monoclinic HfO2(-111), bare before 0.8 nm⁻² of HF was added, recoil ejection of Hf from the surface, kick along the outward normal to the Hf atom, which has 6 Hf-O and 1 Hf-F bonds to the surface and lies 1.71 Å below the highest atom, 1.31 nm² cell at 0 K, one trajectory after a recoil of 25.3 eV, the departing fragment being the kicked atoms with any ligands that hung on them, less any that have broken away; r²SCAN molecular dynamics; kinetic energy of the departing fragment along the normal (at 10.3 fs) 23.37 eV; kinetic energy of the departing fragment along the normal (at 20.8 fs) 19.57 eV; kinetic energy of the departing fragment along the normal (at 32.8 fs) 15.39 eV; kinetic energy of the departing fragment along the normal (at 44.8 fs) 11.50 eV; kinetic energy of the departing fragment along the normal (at 61.3 fs) 6.88 eV; kinetic energy of the departing fragment along the normal (at 81.92 fs) 3.34 eV